DFT results

formula  case  theory  remark  quadrupole coupling C_Q of ¹¹⁵In [MHz]  field-gradient asymmetry η
amorphous indium gallium zinc oxide with an atomic ratio of In:Ga:Zn = 5:1:6  In atom (bonded to 5 O at 2.08 to 2.17 Å), defect-free, quenched sample 4  r²SCAN  such values missed their lab check, which had only other elements; a learned potential made the glass  116  0.66